DFT results

fcc cobalt, (111) surface plane, 6.0 Å thick film
functional: DFT-PBEsol
remark: doubtful
magnetocrystalline anisotropy energy (positive for an easy axis): 0.198 meV per atom
magnetocrystalline anisotropy energy per unit film area (positive for an easy axis): 1.835 mJ/m²